First-principles data

With r2SCAN, we obtain for an O atom (bonded to 3 In and 1 Zn; 3.07 Å from the defect) at an O vacancy holding two H (charge +2; as one H on metal and a hydroxyl; the missing O was bonded to 2 In and 2 Zn; nearest metals Zn at 1.7 Å, Zn at 1.9 Å, In at 2.9 Å, In at 3.4 Å and Ga at 3.5 Å) in a-InGaZnO₄ (cooling rate 270 K/ps) (remark: such values missed their lab check; a learned potential made the glass; includes a lasting rearrangement of the glass) a quadrupole coupling C_Q of ¹⁷O of -2.84 MHz and a field-gradient asymmetry η of 0.41.
With HSE06 on r2SCAN geometries, we obtain for an O atom (bonded to 2 In and 1 Zn; 2.74 Å from the defect) at an O vacancy holding two H (charge 0; as two H on metals; the missing O was bonded to 4 In; nearest metals In at 2.1 Å, In at 2.1 Å, In at 2.3 Å, In at 2.5 Å and In at 3.5 Å) in amorphous In-Zn oxide (In:Zn = 1:1) (remark: such values missed their lab check; a learned potential made the glass; includes a lasting rearrangement of the glass) a quadrupole coupling C_Q of ¹⁷O of 5.66 MHz.
Calculations on an O atom (bonded to 1 Ga and 3 Zn; 3.56 Å from the defect) at an O vacancy (charge +2; the missing O was bonded to 1 Ga and 3 Zn; nearest metals Zn at 1.8 Å, Zn at 2.3 Å, Zn at 2.3 Å, Ga at 2.3 Å and Ga at 3.2 Å) in a-In–Ga–Zn–O with cation ratio In:Ga:Zn = 1:1:4 with r2SCAN (remark: such values missed their lab check; a learned potential made the glass; includes a lasting rearrangement of the glass) yield a quadrupole coupling C_Q of ¹⁷O of -3.75 MHz and a field-gradient asymmetry η of 0.54.
With r2SCAN, we obtain for an O atom (bonded to 2 In and 1 Ga; 3.89 Å from the defect) at an O vacancy (charge 0; the missing O was bonded to 1 In and 2 Ga; nearest metals Ga at 1.5 Å, Ga at 1.6 Å, In at 2.7 Å, Zn at 3.3 Å and In at 3.5 Å) in amorphous In-Ga-Zn oxide (In:Ga:Zn = 1:3:2) (remark: such values missed their lab check; a learned potential made the glass) a quadrupole coupling C_Q of ¹⁷O of 5.68 MHz and a field-gradient asymmetry η of 0.31.
With HSE06 on r2SCAN geometries, we obtain for an O atom (bonded to 2 In and 1 Ga; 3.41 Å from the defect) at interstitial H (charge +1; as a hydroxyl; nearest metals Zn at 2.3 Å, In at 2.6 Å, In at 2.7 Å, In at 2.9 Å and In at 2.9 Å) in a-In–Ga–Zn–O with cation ratio In:Ga:Zn = 2:1:1 (remark: such values missed their lab check; a learned potential made the glass) a quadrupole coupling C_Q of ¹⁷O of 5.37 MHz.
Calculations on an O atom (bonded to 2 In and 1 Ga at 1.84 to 2.29 Å) in amorphous In-Ga-Zn oxide (In:Ga:Zn = 5:1:3) (defect-free, quenched sample 1) with LAK on r2SCAN geometries (remark: such values missed their lab check; a learned potential made the glass) yield a quadrupole coupling C_Q of ¹⁷O of -2.96 MHz.
Calculations on an O atom (bonded to 1 In and 2 Zn at 1.92 to 2.04 Å) in a-In–Ga–Zn–O with cation ratio In:Ga:Zn = 3:1:2 (pristine, quenched model 7) with r2SCAN (remark: such values missed their lab check; a learned potential made the glass) yield a quadrupole coupling C_Q of ¹⁷O of 3.07 MHz and a field-gradient asymmetry η of 0.64.
Calculations on an O atom (bonded to 2 In and 2 Zn; 3.71 Å from the defect) at an O vacancy (charge +2; the missing O was bonded to 1 In and 3 Zn; nearest metals In at 2.1 Å, Zn at 2.3 Å, Zn at 2.5 Å, Zn at 2.8 Å and Ga at 3.4 Å) in a-In–Ga–Zn–O with cation ratio In:Ga:Zn = 1:1:2 with LAK on r2SCAN geometries (remark: such values missed their lab check; a learned potential made the glass) yield a quadrupole coupling C_Q of ¹⁷O of -2.90 MHz.
Calculations on an O atom (bonded to 4 Zn at 1.91 to 1.99 Å) in non-crystalline In-Zn oxide of metal composition In:Zn = 1:5 (pristine, quenched model 1) with HSE06 on r2SCAN geometries (remark: such values missed their lab check; a learned potential made the glass; the sign means little, as η is near 1) yield a quadrupole coupling C_Q of ¹⁷O of -1.41 MHz.
With r2SCAN, we obtain for an O atom (bonded to 5 Zn; 2.91 Å from the defect) at an O vacancy (charge +2; the missing O was bonded to 4 Zn; nearest metals Zn at 2.1 Å, Zn at 2.3 Å, Zn at 2.3 Å, Zn at 2.4 Å and Zn at 2.9 Å) in amorphous Ga-Zn oxide (Ga:Zn = 1:5) (remark: such values missed their lab check; a learned potential made the glass) a quadrupole coupling C_Q of ¹⁷O of 2.51 MHz and a field-gradient asymmetry η of 0.84.
Calculations on an O atom (bonded to 1 In, 1 Ga and 2 Zn; 2.56 Å from the defect) at an O vacancy (charge +2; the missing O was bonded to 1 In, 2 Ga and 1 Zn; nearest metals Ga at 2.4 Å, Zn at 2.5 Å, In at 2.5 Å, Ga at 2.8 Å and Ga at 3.6 Å) in a-In–Ga–Zn–O with cation ratio In:Ga:Zn = 1:2:1 with HSE06 on r2SCAN geometries (remark: such values missed their lab check; a learned potential made the glass) yield a quadrupole coupling C_Q of ¹⁷O of 2.67 MHz.
With r2SCAN, we obtain for an O atom (bonded to 3 Ga; 2.52 Å from the defect) at an O vacancy holding two H (charge +2; as one H on metal and a hydroxyl; the missing O was bonded to 3 Ga; nearest metals Ga at 2.0 Å, Ga at 2.2 Å, Ga at 2.6 Å, Ga at 3.2 Å and Ga at 3.4 Å) in amorphous In-Ga oxide (In:Ga = 1:5) (remark: such values missed their lab check; a learned potential made the glass) a quadrupole coupling C_Q of ¹⁷O of 5.71 MHz and a field-gradient asymmetry η of 0.69.
With LAK on r2SCAN geometries, we obtain for an O atom (bonded to 2 Ga and 1 Zn; 2.87 Å from the defect) at an O vacancy holding one H (charge +1; as H on metal; the missing O was bonded to 3 Ga; nearest metals Ga at 2.0 Å, Ga at 2.4 Å, Ga at 2.5 Å, Ga at 3.1 Å and Zn at 3.5 Å) in non-crystalline Ga-Zn oxide of metal composition Ga:Zn = 5:1 (remark: such values missed their lab check; a learned potential made the glass) a quadrupole coupling C_Q of ¹⁷O of 5.14 MHz.
Calculations on an O atom (bonded to 3 In; to 3 In and 1 Zn without the defect; 2.42 Å from the defect) at an O vacancy (charge +2; the missing O was bonded to 4 In; nearest metals In at 2.4 Å, In at 2.6 Å, In at 2.6 Å, In at 2.7 Å and Ga at 3.8 Å) in a-In–Ga–Zn–O with cation ratio In:Ga:Zn = 3:2:1 with r2SCAN (remark: such values missed their lab check; a learned potential made the glass) yield a quadrupole coupling C_Q of ¹⁷O of 5.32 MHz and a field-gradient asymmetry η of 0.52.
With r2SCAN with semicore states, we obtain for an O atom (bonded to 2 In and 1 Ga at 1.89 to 2.15 Å) in non-crystalline In-Ga oxide of metal composition In:Ga = 1:2 (pristine, quenched model 1) (remark: such values missed their lab check; a learned potential made the glass) a quadrupole coupling C_Q of ¹⁷O of 4.91 MHz.
Calculations on an O atom (bonded to 2 Ga and 1 Zn; 2.13 Å from the defect) at interstitial H (charge +1; as a hydroxyl; nearest metals Ga at 2.3 Å, Zn at 2.5 Å, Ga at 2.5 Å, Ga at 2.5 Å and Zn at 2.8 Å) in amorphous In-Ga-Zn oxide (In:Ga:Zn = 1:4:1) with LAK on r2SCAN geometries (remark: such values missed their lab check; a learned potential made the glass) yield a quadrupole coupling C_Q of ¹⁷O of 4.32 MHz.
With r2SCAN, we obtain for an O atom (bonded to 4 In at 2.09 to 2.30 Å) in a-In–Ga–Zn–O with cation ratio In:Ga:Zn = 10:1:1 (pristine, quenched model 3) (remark: such values missed their lab check; a learned potential made the glass) a quadrupole coupling C_Q of ¹⁷O of -2.81 MHz and a field-gradient asymmetry η of 0.49.
Calculations on an O atom (bonded to 2 Ga and 2 Zn; 2.98 Å from the defect) at an O vacancy holding one H (charge -1; as H on metal; the missing O was bonded to 2 Ga and 1 Zn; nearest metals Ga at 1.3 Å, Ga at 2.0 Å, Zn at 2.1 Å, Ga at 3.1 Å and Ga at 3.3 Å) in non-crystalline Ga-Zn oxide of metal composition Ga:Zn = 2:1 with LAK on r2SCAN geometries (remark: such values missed their lab check; a learned potential made the glass; metals trap two of the electrons, and in HSE06 such forms are almost never as stable as charge +1) yield a quadrupole coupling C_Q of ¹⁷O of -2.55 MHz.
Calculations on an O atom (bonded to 3 In; 3.60 Å from the defect) at an O vacancy (charge +2; the missing O was bonded to 3 In and 1 Zn; nearest metals In at 2.3 Å, In at 2.4 Å, In at 2.4 Å, Zn at 2.7 Å and Ga at 3.6 Å) in a-In–Ga–Zn–O with cation ratio In:Ga:Zn = 4:1:1 with r2SCAN (remark: such values missed their lab check; a learned potential made the glass; includes a lasting rearrangement of the glass) yield a quadrupole coupling C_Q of ¹⁷O of 5.31 MHz and a field-gradient asymmetry η of 0.74.
With r2SCAN, we obtain for an O atom (bonded to 3 In and 2 Zn; to 2 In and 2 Zn without the defect; 2.93 Å from the defect) at an O vacancy (charge 0; the missing O was bonded to 1 In and 3 Zn; nearest metals Zn at 1.4 Å, Zn at 1.8 Å, In at 2.0 Å, Zn at 2.5 Å and Zn at 3.1 Å) in non-crystalline In-Zn oxide of metal composition In:Zn = 1:3 (remark: such values missed their lab check; a learned potential made the glass; the structure isn't a minimum in HSE06) a quadrupole coupling C_Q of ¹⁷O of 2.00 MHz and a field-gradient asymmetry η of 0.53.
Calculations on an O atom (bonded to 4 In at 2.17 to 2.27 Å) in amorphous In2O3 (defect-free, quenched sample 1) with r2SCAN with semicore states (remark: such values missed their lab check; a learned potential made the glass) yield a quadrupole coupling C_Q of ¹⁷O of 3.98 MHz.
With HSE06 on r2SCAN geometries, we obtain for an O atom (bonded to 1 In, 1 Ga and 1 Zn; 3.18 Å from the defect) at an O vacancy holding one H (charge +1; as H on metal; the missing O was bonded to 1 In, 1 Ga and 2 Zn; nearest metals Zn at 1.9 Å, Zn at 2.0 Å, Ga at 2.9 Å, Ga at 3.0 Å and In at 3.7 Å) in a-In–Ga–Zn–O with cation ratio In:Ga:Zn = 4:2:3 (remark: such values missed their lab check; a learned potential made the glass; includes a lasting rearrangement of the glass) a quadrupole coupling C_Q of ¹⁷O of 6.01 MHz.
With r2SCAN, we obtain for an O atom (bonded to 2 In and 1 Ga; 3.06 Å from the defect) at interstitial H (charge -1; as a hydroxyl; nearest metals Ga at 2.4 Å, In at 2.6 Å, In at 2.7 Å, Ga at 2.8 Å and Ga at 2.9 Å) in non-crystalline In-Ga oxide of metal composition In:Ga = 1:1 (remark: such values missed their lab check; a learned potential made the glass; the structure isn't a minimum in HSE06; metals trap two of the electrons, and in HSE06 such forms are almost never as stable as charge +1; includes a lasting rearrangement of the glass) a quadrupole coupling C_Q of ¹⁷O of 5.07 MHz and a field-gradient asymmetry η of 0.31.
Calculations on an O atom (bonded to 3 In; 3.82 Å from the defect) at interstitial H (charge -1; as a hydroxyl; nearest metals In at 2.6 Å, Ga at 2.6 Å, In at 2.8 Å, In at 2.8 Å and In at 3.1 Å) in amorphous In-Ga oxide (In:Ga = 3:1) with HSE06 on r2SCAN geometries (remark: such values missed their lab check; a learned potential made the glass; it may ionize in a larger cell; metals trap two of the electrons, and in HSE06 such forms are almost never as stable as charge +1; includes a lasting rearrangement of the glass) yield a quadrupole coupling C_Q of ¹⁷O of 2.81 MHz.